## Bi2In4SSe in F222
DFT (r2SCAN) results
density: 7.517 g cm⁻³
average distance from each atom to its closest neighbor: 2.844 Å
average bond length from Se to its 6 closest atoms: 2.970 Å
average bond length from S to its 6 closest atoms: 2.932 Å

## NbCrC2 in P4/mmm
DFT (PBEsol) results
density: 7.051 g cm⁻³
average distance from each atom to its closest neighbor: 2.137 Å
average bond length from Nb to its 6 closest atoms: 2.151 Å
average bond length from Cr to its 6 closest atoms: 2.151 Å

## AgAlPd5 in P1
DFT (r2SCAN) results
density: 10.52 g cm⁻³
average distance from each atom to its closest neighbor: 2.701 Å
lattice parameter a: 4.752 Å
cell parameter along the b axis: 4.791 Å
c lattice constant: 4.843 Å
average bond length from Ag to its 12 closest atoms: 2.785 Å

## CaOSSr in I41md
hybrid DFT (HSE06) results
density: 3.519 g cm⁻³
average distance from each atom to its closest neighbor: 2.467 Å
lattice parameter a: 5.590 Å
c lattice constant: 10.62 Å
average bond length from O to its 6 closest atoms: 2.667 Å
average bond length from S to its 6 closest atoms: 2.849 Å

## Cs2KRbTe6 in Cm
hybrid DFT (HSE06) results
density: 4.348 g cm⁻³
average distance from each atom to its closest neighbor: 3.172 Å
lattice parameter a: 11.79 Å
cell parameter along the b axis: 8.720 Å
c lattice constant: 8.588 Å
angle between the a and c axes of the conventional cell: 90.06 deg

## CoIrPdY4 in P2/m
DFT (r2SCAN) results
density: 7.594 g cm⁻³
average distance from each atom to its closest neighbor: 2.904 Å
lattice parameter a: 8.307 Å
cell parameter along the b axis: 4.795 Å
c lattice constant: 8.307 Å
angle between the a and c axes of the conventional cell: 109.5 deg

## GeMg2N4Sn in Pc
hybrid DFT (HSE06) results
density: 4.829 g cm⁻³
average distance from each atom to its closest neighbor: 1.935 Å
lattice parameter a: 5.314 Å
cell parameter along the b axis: 5.702 Å
c lattice constant: 8.557 Å
angle between the a and c axes of the conventional cell: 128.3 deg

## Ti3Co2IrRh3Al3 in Imm2
DFT (r2SCAN) results
density: 8.671 g cm⁻³
average distance from each atom to its closest neighbor: 2.562 Å
lattice parameter a: 4.084 Å
cell parameter along the b axis: 12.25 Å
c lattice constant: 6.457 Å
average bond length from Ir to its 12 closest atoms: 2.725 Å